Computed values

triclinic WO3 (P-1), W vacancy, site 2i at 0.25 0.53 0.72 by r2SCAN with HSE06 band edges (remark: further charges may be stable) => transition level (+2/+4) above Ev 0.37 eV, transition level (+2/+4) below Ec 2.60 eV, transition level (-2/+2) above Ev 1.65 eV, transition level (-2/+2) below Ec 1.32 eV, transition level (-6/-2) above Ev 2.37 eV, transition level (-6/-2) below Ec 0.60 eV
wurtzite aluminium nitride, oxygen–zinc defect pair (ON–ZnAl) by PBE0 => donor level (0/+1) above Ev 0.56 eV
ordered Hf0.875Zr0.125O2 (P1, no. 1), substitutional niobium on the hafnium site (NbHf), site 1a at 0.02 0.02 0.5 by DD-RSH-CAM => donor level (0/+1) above Ev 4.10 eV, donor level (0/+1) below Ec 2.85 eV, acceptor level (-1/0) above Ev 4.72 eV, acceptor level (-1/0) below Ec 2.23 eV
platinum(IV) sulfide (R-3m, no. 166), substitutional arsenic on the sulfur site (AsS) by r2SCAN+rVV10 with HSE06 band edges => acceptor level (-1/0) above Ev 0.86 eV, acceptor level (-1/0) below Ec 0.90 eV